| Crystal | System | Theory | Remark | Result |
|---|---|---|---|---|
| clean α-Al$_{2}$O$_{3}$(0001) | surface Al atom (bonded to 3 O, and to F of the adsorbate; 0.2 Å above the adsorbate-free surface's top heavy atom) beside intact adsorbed CH2F2, coverage 0.73 per nm² | HSE06 ΔSCF on r2SCAN+rVV10 geometries | its lab check passed, but had no case like this | XPS chemical shift of Al 2p3/2 from the substrate component 0.34 eV |
| AlN(0001) surface with three F atoms per four surface Al atoms | surface Al atom (bonded to 3 N and F; 1.8 Å below the adsorbate-free surface's top heavy atom) beside intact adsorbed AlMe2Cl, coverage 1.00 per nm² | r2SCAN ΔSCF on r2SCAN+rVV10 geometries | its lab check passed, but had no case like this; the slab has an unscreened polarization field; the slab's own field lowers the top's lines by roughly 0.55 eV against the substrate's; at best metastable, as a reacted form is lower; a bond of the surface opens | XPS chemical shift of Al 2p3/2 from the substrate component 0.88 eV; ΔBE_initial(Al 2p3/2) vs. substrate peak 0.60 eV |